r2SCAN predicts that MgTi2O5 (magnesium titanium oxide) (space group Cmc21) has a highest polar longitudinal frequency of 888 cm-1.

r2SCAN predicts that BaCaTa2O7 (barium calcium tantalum oxide) (space group Immm) has a highest polar longitudinal frequency of 865 cm-1.

r2SCAN gives gamma-SnF2 (space group P41212) a highest polar longitudinal frequency of 507 cm-1.

r2SCAN predicts that LiYSe2 (lithium yttrium selenide) (space group R-3m) has a highest polar longitudinal frequency of 313 cm-1.

r2SCAN and r2SCAN+rVV10 predicts that NaCHN4·H2O (space group Pmma) has a highest polar longitudinal frequency of 3451 cm-1.

r2SCAN predicts that Sr2Ti6O11N2 (space group Cm) has a highest polar longitudinal frequency of 1039 cm-1.

r2SCAN and r2SCAN+rVV10 predicts that ordered Hg0.5Cd0.5S (space group P-4m2) has a highest polar longitudinal frequency of 283 cm-1.

r2SCAN+U and HSE06 predicts that CsFeP2O7 (space group P21/c) has a highest polar longitudinal frequency of 1252 cm-1.

r2SCAN predicts that La2PtO4 (lanthanum platinum oxide) (space group Cmce) has a highest polar longitudinal frequency of 585 cm-1.

r2SCAN gives ZnSeO4 (space group Cmcm) a highest polar longitudinal frequency of 952 cm-1.

r2SCAN gives Al(IO3)3 (space group P63) a highest polar longitudinal frequency of 843 cm-1.

PBEsol+U gives Tm5Re2O12 (thulium rhenium oxide) (space group C2/m) a highest polar longitudinal frequency of 849 cm-1.

r2SCAN+U and HSE06 predicts that double perovskite Pr2CoTiO6 has a highest polar longitudinal frequency of 681 cm-1.

r2SCAN and HSE06 predicts that PtRhF6 (platinum rhodium fluoride) (space group P-1) has a highest polar longitudinal frequency of 622 cm-1.

r2SCAN predicts that Sr3MgPdO6 (strontium magnesium palladium oxide) (space group R-3c) has a highest polar longitudinal frequency of 650 cm-1.

r2SCAN predicts that La2SiO5 (space group C2/c) has a highest polar longitudinal frequency of 1000 cm-1.

r2SCAN and r2SCAN+rVV10 gives SnBSe3 (space group P1) a highest polar longitudinal frequency of 649 cm-1.

r2SCAN gives ZrNb3O6 (zirconium niobium oxide) (space group R-3) a highest polar longitudinal frequency of 775 cm-1.

r2SCAN and r2SCAN+rVV10 gives CuPt-ordered InAs0.5P0.5 (space group R3m) a highest polar longitudinal frequency of 329 cm-1.

r2SCAN gives ZnGeN2 (space group P21/c) a highest polar longitudinal frequency of 817 cm-1.

r2SCAN gives CuPS3 (space group P42/mnm) a highest polar longitudinal frequency of 591 cm-1.

r2SCAN gives stibiocolumbite (NbSbO4) a highest polar longitudinal frequency of 908 cm-1.

r2SCAN and r2SCAN+rVV10 predicts that LiBaAs (lithium barium arsenide) (space group P-6m2) has a highest polar longitudinal frequency of 383 cm-1.

r2SCAN gives Ca5ZnO6 (calcium zinc oxide) (space group C2/m) a highest polar longitudinal frequency of 575 cm-1.